First-principles data

Q: What does SCAN+rVV10 give for Ba2MgAl2As4 [C2/m, monoclinic]?
A: The orientationally averaged effective hole mass (harmonic average) is 0.492 m_0.

Q: What does TASK give for Ge2PtSe2Te2 [C2/m]?
A: The orientationally averaged effective hole mass (harmonic average) is 0.393 m_0.

Task: estimate the LDA result for CdI2-type HfSe2.
Answer: orientationally averaged effective hole mass (harmonic average) 0.219 m_0

Q: What does PBEsol give for MgB2S4 [I4/m, tetragonal]?
A: The orientationally averaged effective hole mass (harmonic average) is 0.624 m_0, the VRH shear modulus G is 26.79 GPa, the VRH-averaged elastic modulus E is 65.82 GPa, the elastic stiffness c11 is 67.45 GPa and the elastic stiffness c12 is 20.25 GPa.

Task: estimate the r²SCAN+D3(BJ) result for Ca2MgS3 [Immm, orthorhombic].
Answer: orientationally averaged effective hole mass (harmonic average) 0.536 m_0 and median of the optical transition energies 7.079 eV

Q: What does PBEsol give for RbNaCuP [P21/m] (remark: doubtful)?
A: The orientationally averaged effective hole mass (harmonic average) is 1.539 m_0.

Task: estimate the PBEsol result for K4Ba4Hg4Bi3Sb [P-43m].
Answer: orientationally averaged effective hole mass (harmonic average) 0.269 m_0, VRH shear modulus G 14.90 GPa, VRH-averaged elastic modulus E 37.25 GPa, Γ-point frequency of the computational cell's topmost phonon branch 129.3 cm-1, mixing energy relative to KBaHgBi and KBaHgSb in the F-43m structure 0.066 meV per atom and Poisson's ratio νH in the Hill approximation 0.250

Task: estimate the HSE06 result for BaHfS3 [R-3c, rhombohedral] (remark: doubtful).
Answer: orientationally averaged effective hole mass (harmonic average) 0.358 m_0

Q: What does r2SCAN give for Rb3RhCl5F [Cm] (remark: doubtful)?
A: The orientationally averaged effective hole mass (harmonic average) is 5.693 m_0.

Task: estimate the LDA result for Ba2SiO2S2 [P2_1/m, monoclinic].
Answer: orientationally averaged effective hole mass (harmonic average) 1.227 m_0

Q: What does WC give for K2Sc2TeSeS2 [Cm, monoclinic]?
A: The orientationally averaged effective hole mass (harmonic average) is 0.338 m_0.

Q: What does r²SCAN+D3(BJ) give for AgNCO [P2_1/m, monoclinic] (remark: doubtful)?
A: The orientationally averaged effective hole mass (harmonic average) is 1.581 m_0.

Task: estimate the optPBE-vdW result for CsRbIn2Br4 [C2].
Answer: orientationally averaged effective hole mass (harmonic average) 0.693 m_0

Task: estimate the WC result for BeAg2SiTe4 [I-4, tetragonal].
Answer: orientationally averaged effective hole mass (harmonic average) 0.218 m_0

Q: What does r2SCAN give for yavapaiite-type BaHfP2O8 (remark: doubtful)?
A: The orientationally averaged effective hole mass (harmonic average) is 2.831 m_0.

Q: What does r²SCAN+rVV10 give for SrCaB4C4 [I422, tetragonal]?
A: The orientationally averaged effective hole mass (harmonic average) is 0.518 m_0.